CH₃CH₂CH₂/Rh(100) / optB88-vdW//rev-vdW-DF2 (remark: the same calculation in rev-vdW-DF2 missed its lab check) / formation energy ΔE_f with respect to gaseous CH₄ and H₂ 1.37 eV
Si diffusion along the coincidence interface of Ir(111) with Si-terminated 3C-SiC(111), 4:3 surface unit cells, twist angle 30°, in-plane strain in SiC of 1.9% and 1.9% / GGA-PBEsol (remark: the same calculation in r2SCAN missed its lab check; an idealized interface) / migration energy of the Si–vacancy pair on Ir sites along [-101] 2.15 eV / migration energy of the Si–vacancy pair on Ir sites along [1-21] 2.15 eV / E_m^[-101] (Si interstitial/interstitialcy) 1.48 eV / E_m^[1-21] (Si interstitial/interstitialcy) 1.48 eV
Co_i in amorphous GeSe, charge state +1, averaged over cells / r²SCAN (remark: a learned potential made the glass) / Q_Bader(Co) at the saddle point of the migration path 0.39 e / net spin moment at the migration saddle point 1 μB / shortest interatomic distance to Co at the migration transition state 2.36 angstrom / elastic strain energy of the glass network at the migration transition state 1.41 eV
F-bearing amorphous HfO₂, rearranged, recoil ejection of O from the surface, oxygen at a depth of 2.49 Å from the slab's highest atom, attached through 2 O–Hf bonds, recoiling perpendicularly outward, 0 K, 1.19 nm² cell / r2SCAN molecular dynamics (remark: not checked against measurements; a learned potential made the glass) / residual outward E_k of escaped O (est., E_recoil = 13.32 eV) 1.40 eV / residual outward E_k of escaped O (est., E_recoil = 14.51 eV) 2.72 eV
SiO₂ (amorphous, surface OH: 4.1 nm⁻²), band of the O-H stretch of weakly hydrogen-bonded OH bonded to Hf and Si (one mode per cell) at the reacting site before the step O-H* + (O)2HfCl2* → (O)3HfCl* + HCl (earlier: HfCl4 binds at O-H and loses Cl as HCl, then the grafted group loses Cl as HCl to another O-H), cell covering 1.5 square nanometres / GGA-PBEsol (remark: such values missed their lab check in r2SCAN+rVV10; one small patch, and a learned potential made the glass) / harmonic wavenumber 3455 cm^-1
reaction RuCp2* → Ru(cyclo[CCHCHCHCH])(Cp)* + H* on Al/Ru-terminated RuAl(110) / harmonic transition-state theory on RPBE//rev-vdW-DF2 (remark: the reactant is unbound in this method, so this means little) / lg(k_fwd/s⁻¹) at 200 °C 9.5 / lg(k_fwd/s⁻¹) at 300 °C 10.1 / lg(k_fwd/s⁻¹) at 400 °C 10.6
an interstitial O2 molecule in amorphous Ga-Zn oxide (Ga:Zn = 5:1), at a site beside a void where it rests at charge 0 as a triplet O2 molecule, with O bonded to no metal, and O bonded to no metal / HISS (remark: a learned potential made the glass; not checked against measurements, and a related check on crystals missed; one site in one model) / (0/2−) CTL below the CBM 1.49 eV / (0/−) CTL below the CBM 1.68 eV / (−/2−) CTL below the CBM 1.30 eV
the reaction SiI3OH* → SiI3* + OH* on Mo/Si-terminated tetragonal MoSi2(110) / harmonic transition-state theory on optB88-vdW//rev-vdW-DF2 (remark: the same calculation in rev-vdW-DF2 missed its lab check on barriers) / lg(k_fwd/s⁻¹) at 200 °C -0.2 / lg(k_fwd/s⁻¹) at 300 °C 2.1 / lg(k_fwd/s⁻¹) at 400 °C 3.7 / 300 °C reverse rate constant per site at unit coverages, log10(k/s⁻¹) 3.1 / log10 of the reaction probability per gas-surface collision at 300 °C 0.0
CuInP₂S₆-type CuInP₂Se₆ monolayer, -2% equibiaxial strain, geometry optimization from a polar initial guess, dipole moment upward / HSE06 on r2SCAN+rVV10 geometries (remark: not checked against measurements) / E_v(Γ) vs. top-surface vacuum level -5.852 eV / conduction band edge at Γ with respect to the vacuum level above the slab -3.715 eV
reaction SiH₂I₂* → SiHI₂* + H* on Ni/Si-terminated NiSi(111) precovered with 1.9 (EtCp) per nm², 1.54 nm² of surface per periodic cell / harmonic transition-state theory on RPBE//rev-vdW-DF2 (remark: the saddle has no imaginary mode on a rigid slab; the reactant is unbound in this method, so this means little) / lg(k_fwd/s⁻¹) at 200 °C 12.7 / lg(k_fwd/s⁻¹) at 300 °C 12.6 / lg(k_fwd/s⁻¹) at 400 °C 12.5
a Si dangling bond (backed by three C) near the interface of SiO2 on 4H-SiC(11-20), 0.8 Å into the 4H-SiC from interface 1, total charge +1, reaction: Si-H + H on an anion → bare Si + H2 / HSE06 + transition-state theory with a kT/h prefactor (remark: one path at one site in one model; the H2 is bound to the site; this method missed its lab check) / log10(k_forward [s⁻¹]), ZPE included, at 125 °C 3.0 / log10(k_forward [s⁻¹]), ZPE included, at 400 °C 7.3
Cl-adsorbed β-Si₃N₄(0001) (rearranged, initially bare, 12.0 atoms/nm²), simulation cell with a 1.50 nm² cross-section parallel to the surface / r2SCAN+rVV10 (remark: a rebuilt layer, which a real surface needn't reach) / valence-band maximum (VBM) of the upper half-slab on the absolute vacuum scale -6.46 eV / LUMO level of the upper half of the slab relative to vacuum -3.89 eV